DFT results

Q: What does HSE06 on r2SCAN geometries give for an O atom (bonded to 1 In and 3 Zn; 3.75 Å from the defect) at an O vacancy with one H 4.0 Å away (charge -1; as H on metal; the missing O was bonded to 4 Zn; the metals nearest to the vacant site are In at 1.9 Å, Zn at 2.0 Å, Zn at 2.0 Å, Zn at 2.0 Å and In at 3.2 Å) in amorphous InZnO_x (In/Zn = 1/5) (remark: such values missed their lab check; a learned potential made the glass; it may ionize in a larger cell; metals trap two of the electrons, and in HSE06 such forms are almost never as stable as charge +1)?
A: The ¹⁷O quadrupolar coupling constant C_Q is 3.01 MHz.

Q: What does DFT (r2SCAN) give for an O atom (bonded to 2 In and 1 Ga; 2.98 Å from the defect) at interstitial H (charge -1; as H on metal; nearest metals In at 1.8 Å, Ga at 2.9 Å, Ga at 3.0 Å, Ga at 3.2 Å and Ga at 3.3 Å) in amorphous InGaO_x (In/Ga = 1/1) (remark: such values missed their lab check; a learned potential made the glass; usually not the lowest form at this charge)?
A: The ¹⁷O quadrupolar coupling constant C_Q is 4.95 MHz and the EFG tensor asymmetry is 0.69.

Q: What does LAK on r2SCAN geometries give for an O atom (bonded to 1 Ga and 2 Zn; 3.99 Å from the defect) at an O vacancy (charge 0; the missing O was bonded to 1 In, 1 Ga and 1 Zn; nearest metals Ga at 1.6 Å, Zn at 1.8 Å, In at 2.5 Å, Zn at 3.2 Å and Ga at 3.3 Å) in non-crystalline In–Ga–Zn oxide with [In]:[Ga]:[Zn] = 1:2:1 (remark: such values missed their lab check; a learned potential made the glass)?
A: The ¹⁷O quadrupolar coupling constant C_Q is 4.84 MHz.

Q: What does LAK on r2SCAN geometries give for an O atom (bonded to 1 In and 3 Zn; 3.11 Å from the defect) at an O vacancy holding one H (charge -1; as H on metal; the missing O was bonded to 2 In and 2 Zn; nearest metals Zn at 1.8 Å, In at 1.8 Å, Zn at 2.3 Å, In at 2.3 Å and Zn at 3.3 Å) in amorphous In-Zn oxide (In:Zn = 2:1) (remark: such values missed their lab check; a learned potential made the glass; the structure isn't a minimum in HSE06; it may ionize in a larger cell; metals trap two of the electrons, and in HSE06 such forms are almost never as stable as charge +1)?
A: The ¹⁷O quadrupolar coupling constant C_Q is 1.22 MHz.

Q: What does LAK on r2SCAN geometries give for an O atom (bonded to 3 Ga; 3.95 Å from the defect) at an O vacancy with one H 3.0 Å away (charge -1; as H on metal; the missing O was bonded to 3 Ga; the metals nearest to the vacant site are Ga at 1.0 Å, Ga at 1.8 Å, Ga at 2.5 Å, Ga at 3.0 Å and Ga at 3.2 Å) in amorphous Ga2O3 (a-Ga2O3) (remark: such values missed their lab check; a learned potential made the glass; metals trap two of the electrons; includes a lasting rearrangement of the glass)?
A: The ¹⁷O quadrupolar coupling constant C_Q is 4.75 MHz.

Q: What does HSE06 on r2SCAN geometries give for an O atom (bonded to 3 Ga; 3.60 Å from the defect) at interstitial H (charge +1; as a hydroxyl; nearest metals Ga at 2.4 Å, Ga at 2.5 Å, Ga at 2.7 Å, Ga at 3.1 Å and Ga at 3.4 Å) in amorphous Ga-Zn oxide (Ga:Zn = 5:1) (remark: such values missed their lab check; a learned potential made the glass; includes a lasting rearrangement of the glass)?
A: The ¹⁷O quadrupolar coupling constant C_Q is 6.52 MHz.

Q: What does HSE06 on r2SCAN geometries give for an O atom (bonded to 3 In and 1 Zn; 3.54 Å from the defect) at an O vacancy holding two H (charge 0; as two H on metals; the missing O was bonded to 3 In; nearest metals In at 2.0 Å, In at 2.1 Å, In at 2.2 Å, In at 3.3 Å and Zn at 3.3 Å) in amorphous In-Zn oxide (In:Zn = 5:1) (remark: such values missed their lab check; a learned potential made the glass)?
A: The ¹⁷O quadrupolar coupling constant C_Q is -2.08 MHz.

Task: estimate the HSE06 on r2SCAN geometries result for an O atom (bonded to 2 In and 2 Zn at 1.93 to 2.35 Å) in amorphous InZnO_x (In/Zn = 1/2) (defect-free, quenched sample 3) (remark: such values missed their lab check; a learned potential made the glass).
Answer: ¹⁷O quadrupolar coupling constant C_Q 1.64 MHz

Q: What does HSE06 on r2SCAN geometries give for an O atom (bonded to 2 In, 1 Ga and 1 Zn at 1.87 to 2.34 Å) in non-crystalline In–Ga–Zn oxide with [In]:[Ga]:[Zn] = 1:3:2 (defect-free, quenched sample 6) (remark: such values missed their lab check; a learned potential made the glass; the sign means little, as η is near 1)?
A: The ¹⁷O quadrupolar coupling constant C_Q is 2.46 MHz.

Task: estimate the DFT (r2SCAN) result for an O atom (bonded to 1 Ga and 2 Zn; 3.65 Å from the defect) at an O vacancy (charge +2; the missing O was bonded to 1 In, 1 Ga and 1 Zn; nearest metals Ga at 2.4 Å, In at 2.5 Å, Zn at 2.6 Å, Ga at 2.8 Å and Zn at 3.3 Å) in low-density amorphous InGaZnO4 (5.24 g/cm³) (remark: such values missed their lab check; a learned potential made the glass).
Answer: ¹⁷O quadrupolar coupling constant C_Q 3.26 MHz and EFG tensor asymmetry 0.29

Q: What does LAK on r2SCAN geometries give for an O atom (bonded to 2 In and 1 Zn; 3.09 Å from the defect) at an O vacancy (charge 0; the missing O was bonded to 1 In and 2 Ga; nearest metals Ga at 1.7 Å, Ga at 1.8 Å, In at 2.6 Å, In at 3.2 Å and Zn at 3.5 Å) in non-crystalline In–Ga–Zn oxide with [In]:[Ga]:[Zn] = 2:3:1 (remark: such values missed their lab check; a learned potential made the glass)?
A: The ¹⁷O quadrupolar coupling constant C_Q is 2.99 MHz.

Q: What does HSE06 on r2SCAN geometries give for an O atom (bonded to 1 In and 2 Ga; 2.80 Å from the defect) at an O vacancy holding two H (charge +2; as one H on metal and a hydroxyl; the missing O was bonded to 3 In and 1 Ga; nearest metals In at 2.1 Å, In at 2.2 Å, Ga at 2.4 Å, In at 2.4 Å and Ga at 3.7 Å) in amorphous In-Ga-Zn oxide (In:Ga:Zn = 3:2:1) (remark: such values missed their lab check; a learned potential made the glass)?
A: The ¹⁷O quadrupolar coupling constant C_Q is 4.29 MHz.

Task: estimate the HSE06 on r2SCAN geometries result for an O atom (of a hydroxyl; neighbours Zn at 1.97 Å (which has 4 O), Zn at 1.97 Å (4 O), Zn at 2.10 Å (4 O); H at 0.986 Å; 0.99 Å from the defect) at interstitial H (charge +1; as a hydroxyl; nearest metals Zn at 2.4 Å, Zn at 2.5 Å, Zn at 2.6 Å, Ga at 2.9 Å and Zn at 3.2 Å) in non-crystalline In–Ga–Zn oxide with [In]:[Ga]:[Zn] = 2:1:3 (remark: such values missed their lab check; a learned potential made the glass; includes a lasting rearrangement of the glass).
Answer: ¹⁷O quadrupolar coupling constant C_Q -5.15 MHz and EFG tensor asymmetry 0.52

Task: estimate the HSE06 on r2SCAN geometries result for an O atom (bonded to 4 In at 2.14 to 2.39 Å) in amorphous InZnO_x (In/Zn = 1/1) (defect-free, quenched sample 7) (remark: such values missed their lab check; a learned potential made the glass).
Answer: ¹⁷O quadrupolar coupling constant C_Q 2.40 MHz

Task: estimate the HSE06 on r2SCAN geometries result for an O atom (bonded to 3 In and 1 Zn at 1.93 to 2.48 Å) in non-crystalline In–Ga–Zn oxide with [In]:[Ga]:[Zn] = 4:1:1 (defect-free, quenched sample 7) (remark: such values missed their lab check; a learned potential made the glass).
Answer: ¹⁷O quadrupolar coupling constant C_Q 3.42 MHz

Q: What does DFT (r2SCAN) give for an O atom (bonded to 2 Ga and 1 Zn at 1.84 to 1.93 Å) in amorphous GaZnO_x (Ga/Zn = 1/1) (defect-free, quenched sample 7) (remark: such values missed their lab check; a learned potential made the glass)?
A: The ¹⁷O quadrupolar coupling constant C_Q is 4.48 MHz and the EFG tensor asymmetry is 0.11.

Q: What does LAK on r2SCAN geometries give for an O atom (bonded to 2 In and 1 Zn; 3.92 Å from the defect) at an O vacancy holding two H (charge 0; as one H on metal and a hydroxyl; the missing O was bonded to 2 In and 1 Ga; nearest metals Ga at 1.9 Å, In at 2.3 Å, In at 2.5 Å, Zn at 3.2 Å and Zn at 3.8 Å) in amorphous In-Ga-Zn oxide (In:Ga:Zn = 5:1:6) (remark: such values missed their lab check; a learned potential made the glass; it may ionize in a larger cell; the sign means little, as η is near 1)?
A: The ¹⁷O quadrupolar coupling constant C_Q is 4.33 MHz.

Task: estimate the LAK on r2SCAN geometries result for an O atom (bonded to 1 In and 2 Ga; 3.09 Å from the defect) at an O vacancy (charge 0; the missing O was bonded to 4 Ga; nearest metals Ga at 1.9 Å, Ga at 1.9 Å, Ga at 2.4 Å, Ga at 2.8 Å and Ga at 3.1 Å) in amorphous InGaO_x (In/Ga = 1/5) (remark: such values missed their lab check; a learned potential made the glass; includes a lasting rearrangement of the glass).
Answer: ¹⁷O quadrupolar coupling constant C_Q 4.80 MHz

Q: What does HSE06 on r2SCAN geometries give for an O atom (neighbours Ga at 1.91 Å (which has 4 O), Ga at 2.03 Å (5 O), In at 2.31 Å (6 O), In at 2.34 Å (5 O); 2.53 Å from the defect) at an O vacancy holding one H (charge +1; as H on metal; the missing O was bonded to 3 In and 1 Ga; nearest metals In at 2.0 Å, In at 2.1 Å, Ga at 2.1 Å, In at 2.7 Å and Ga at 3.7 Å) in amorphous InGaO_x (In/Ga = 3/1) (remark: such values missed their lab check; a learned potential made the glass)?
A: The ¹⁷O quadrupolar coupling constant C_Q is 2.44 MHz and the EFG tensor asymmetry is 0.55.

Q: What does DFT (r2SCAN) give for an O atom (bonded to 4 Zn; 3.06 Å from the defect) at interstitial H (charge -1; as H on metal; nearest metals Zn at 1.6 Å, Zn at 1.7 Å, Zn at 2.9 Å, Zn at 3.1 Å and Ga at 3.2 Å) in amorphous GaZnO_x (Ga/Zn = 1/2) (remark: such values missed their lab check; a learned potential made the glass; usually not the lowest form at this charge; the sign means little, as η is near 1)?
A: The ¹⁷O quadrupolar coupling constant C_Q is 2.56 MHz and the EFG tensor asymmetry is 0.93.

Q: What does HSE06 on r2SCAN geometries give for an O atom (bonded to 4 In; 3.11 Å from the defect) at an O vacancy with one H 2.8 Å away (charge -1; as H on metal; the missing O was bonded to 4 In; the metals nearest to the vacant site are In at 1.8 Å, In at 2.1 Å, In at 2.1 Å, In at 2.6 Å and In at 3.7 Å) in amorphous In2O3 (a-In2O3) (remark: such values missed their lab check; a learned potential made the glass; it may ionize in a larger cell; metals trap two of the electrons, and in HSE06 such forms are almost never as stable as charge +1)?
A: The ¹⁷O quadrupolar coupling constant C_Q is -2.48 MHz.

Q: What does LAK on r2SCAN geometries give for an O atom (bonded to 3 In; 3.25 Å from the defect) at interstitial H (charge -1; as a hydroxyl; nearest metals Ga at 2.5 Å, In at 2.7 Å, Ga at 2.7 Å, In at 2.9 Å and Ga at 3.1 Å) in amorphous In-Ga-Zn oxide (In:Ga:Zn = 3:1:1) (remark: such values missed their lab check; a learned potential made the glass; it may ionize in a larger cell; metals trap two of the electrons, and in HSE06 such forms are almost never as stable as charge +1; includes a lasting rearrangement of the glass)?
A: The ¹⁷O quadrupolar coupling constant C_Q is 3.55 MHz.

Task: estimate the HSE06 on r2SCAN geometries result for an O atom (bonded to 2 Ga and 1 Zn; 3.32 Å from the defect) at an O vacancy (charge +2; the missing O was bonded to 2 Ga and 2 Zn; nearest metals Zn at 2.1 Å, Ga at 2.5 Å, Zn at 2.5 Å, Ga at 3.3 Å and Ga at 3.3 Å) in non-crystalline In–Ga–Zn oxide with [In]:[Ga]:[Zn] = 1:3:6 (remark: such values missed their lab check; a learned potential made the glass; includes a lasting rearrangement of the glass).
Answer: ¹⁷O quadrupolar coupling constant C_Q 4.82 MHz

Task: estimate the HSE06 on r2SCAN geometries result for an O atom (bonded to 1 Ga and 3 Zn; 3.29 Å from the defect) at an O vacancy (charge +2; the missing O was bonded to 1 Ga and 2 Zn; nearest metals Zn at 2.0 Å, Zn at 2.7 Å, Ga at 2.7 Å, Zn at 2.8 Å and Zn at 3.0 Å) in amorphous GaZnO_x (Ga/Zn = 1/5) (remark: such values missed their lab check; a learned potential made the glass; includes a lasting rearrangement of the glass; the sign means little, as η is near 1).
Answer: ¹⁷O quadrupolar coupling constant C_Q 2.28 MHz